[DFT (r2SCAN)] N2 V1 W1(100) surface [Imm2], 9.8 Å film: density of states within about 0.2 eV of the Fermi energy = 0.417 states/eV per atom